According to RPBE, Ge$_{4}$WSiO$_{8}$ [P2/m] (remark: doubtful: it includes the strain energy of another functional's geometry) has a formation energy from the elements of -1.3 eV/atom.

At the DFT (PBE) level, scandium orthoaluminate (ScAlO$_{3}$) [I4/mcm] (remark: doubtful: it includes the strain energy of another functional's geometry) shows a formation energy from the elements of -3.0 eV/atom.

According to DFT (PBE), ordered Sn$_{0.5}$Ge$_{0.5}$Se [Cm] (remark: doubtful: it includes the strain energy of another functional's geometry) has a formation energy from the elements of -0.3 eV/atom.

At the MACE-MPA-0 (machine-learned potential) level, PtTi3Si4 [Amm2] shows a formation energy from the elements of -0.6 eV/atom.

At the revTPSS level, ordered In$_{0.5}$Ga$_{0.125}$Sc$_{0.375}$N [P3m1] shows a formation energy from the elements of -0.6 eV/atom.

At the rev-vdW-DF2 level, SnPbBr$_{4}$ [P2/m] shows a formation energy from the elements of -1.1 eV/atom.

At the DFT (PBE) level, Sn3N4 [P31c] (remark: doubtful: it includes the strain energy of another functional's geometry) shows a formation energy from the elements of 0.3 eV/atom.

At the PET-MAD-S 1.6 (machine-learned potential) level, ordered Ga$_{0.75}$Al$_{0.25}$Sb [P-4m2] shows a formation energy from the elements of -0.2 eV/atom.

According to rev-vdW-DF2, CuGe$_{2}$SnO$_{5}$ [P3m1] has a formation energy from the elements of -1.1 eV/atom.

According to RPBE, YFeSi [P4/nmm] has a formation energy from the elements of -0.6 eV/atom.

At the DFT (PBE) level, tetragonal RuHfSr$_2$O$_6$ [P4/mmm, No. 123] shows a formation energy from the elements of -2.5 eV/atom.

According to DFT-LDA, CuInSe2 [I41/amd] (remark: doubtful: it includes the strain energy of another functional's geometry) has a formation energy from the elements of -0.2 eV/atom. As measured, CuInSe2 (I-42d) has a formation enthalpy of -200 kJ/mol.

At the DFT (PBE) level, LaNi$_{12}$C$_{6}$ [R-3m] shows a formation energy from the elements of 0.1 eV/atom.

According to DFT (PBEsol), HgInGaS4 [Aem2] has a formation energy from the elements of -0.5 eV/atom.

At the PBE+U level, Ba3Ti4V2O15 [C2] shows a formation energy from the elements of -3.3 eV/atom.

At the rev-vdW-DF2 level, Ca$_{6}$MgTl [R-3m] (remark: doubtful: it includes the strain energy of another functional's geometry) shows a formation energy from the elements of -0.1 eV/atom.

According to PBE+U, Eu$_{2}$CrGa$_{8}$ [P4/mmm] has a formation energy from the elements of -0.2 eV/atom.

At the DFT (PBEsol) level, TaSbV$_{2}$O$_{10}$ [P4] shows a formation energy from the elements of -2.3 eV/atom.

According to DFT-LDA, TaWO$_{4}$ [Cmmm] (remark: doubtful: it includes the strain energy of another functional's geometry) has a formation energy from the elements of -2.6 eV/atom.

According to DFT (PBEsol), Cs$_{4}$V$_{2}$S$_{5}$ [Cm] has a formation energy from the elements of -0.9 eV/atom.

According to DFT (PBE), ZnO [P42/mnm] has a formation energy from the elements of -1.4 eV/atom. In the lab, ZnO (zincite, P63mc) shows a formation enthalpy of -348.3 kJ/mol (298 K).

At the revTPSS level, Co$_{3}$Ni$_{4}$Ag [P2/m] (remark: doubtful: it includes the strain energy of another functional's geometry) shows a formation energy from the elements of 0.2 eV/atom.

At the r2SCAN meta-GGA level, MoTiS$_{4}$ [Cmmm] shows a formation energy from the elements of -0.9 eV/atom.

At the r2SCAN meta-GGA level, TaMo$_{3}$CN [Cm] shows a formation energy from the elements of -0.3 eV/atom.